Q: What does DFT (r2SCAN) give for tetragonal BaCu2P2 in No. 129?
A: The E_f is -0.58 eV/atom.

Q: What does rVV10 give for triclinic C8H26Al2N4 in No. 2 (1.5 GPa)?
A: The calculated direct band gap is 3.664 eV.